DFT results

| Crystal | Space group | System | Functional | Remark | Result |
|---|---|---|---|---|---|
| the reaction Me-amd* + HCOOH* → HMe-amd* + HCOO* on Ir(111) | - | HMe-amd: N,N'-dimethylacetamidine, Me-amd: N,N'-dimethylacetamidinate | rev-vdW-DF2 | - | d$_{TS}$(O-H), breaking bond 1.12 Å; N–H distance in the transition state, forming bond 1.42 Å; ν$_{imag}$ of the transition state (magnitude, slab frozen) 316 1/cm; Q$_{ads}$^TS (Bader, net) -0.24 e; E$_{ZPE}$(TS) − E$_{ZPE}$(IS) -0.06 eV |
| O vacancy with 2 added H atoms near the amorphous HfO$_2$/amorphous InGa$_3$Zn$_2$O$_8$ interface | - | within non-crystalline HfO$_2$, 1.0 Å from interface no. 1 | HSE06 | one site in one model; one charge is only metastable; this method missed its lab check | (+2/0) charge transition level above the a-InGa$_3$Zn$_2$O$_8$ VBM 3.60 eV |
| 4H-SiC | P6$_3$mc, No. 186 | Ni on the Si site (NiSi), 2b site, CN = 4 (C), d$_{avg}$ = 1.89 Å | r2SCAN | - | distance between Ni and its nearest neighbor C in the -1 charge state 1.97 Å; Δr(Ni) from the lattice site, q = -1 0.01 Å; distance between Ni and its nearest neighbor C in the -2 charge state 2.00 Å; Δr(Ni) from the lattice site, q = -2 0.05 Å |
| cleavage of the Si–O bond by H$_2$SO$_4$ in water for the SiF$_3$-OSiH$_3$ cluster model of SiO$_2$ | - | 3 extra explicit H2O, [preassociated etchant] = 1 M, associative alternative to the lowest-energy path found | ωB97M-V/C-PCM//B3LYP-D4 | this method missed its lab check | overall free-energy barrier ΔG‡ (25 °C, largest climb from the reactants or any earlier minimum) 70.6 kJ mol⁻¹ |
| interstitial H near the interface of monoclinic HfO2(001) on amorphous SiO2 | - | 1.5 Å into the amorphous SiO2 from interface 1, bonded to 1 O at charge +1, bonded to 1 Si at charge -1 | TASK | one site in one model; the same calculation in HSE06 missed its lab check | height of the +1/-1 charge-state transition level above the valence band maximum of monoclinic HfO$_2$ 3.51 eV |
| gaseous TaF5 | - | - | ωB97X-D3(BJ) | - | molecular dipole moment 0.01 D |
| bare RuAl(110) | - | etch step CCl4(g) → CCl3 (on 1 Ru) + Cl (on 1 Ru), where the CCl3 is held only through its Cl, with no bond from its C to the surface (CCl4 breaking its C-Cl bond), 1.00 nm² cell | rev-vdW-DF2//r2SCAN+rVV10 | not checked against measurements; a far lower form of the product probably exists; its electronic state is in doubt; r2SCAN+rVV10's magnetism here may be an artefact; the product is barely a minimum | reaction energy referenced to the separated reactants -1.01 eV |
| Ru_n (n = 5) on an α-cristobalite SiO$_2$(101) slab carrying 4.9 surface NH$_2$ groups/nm² | - | lowest-energy structure found, unreacted with the surface | r2SCAN+rVV10 | this method missed its lab check; may include a change of the surface itself; rests on an intact structure that is metastable against reacting with the surface; the surface is metastable, as it has a lower form | fragmentation energy into adsorbed clusters of 3 and 2 atoms 3.65 eV |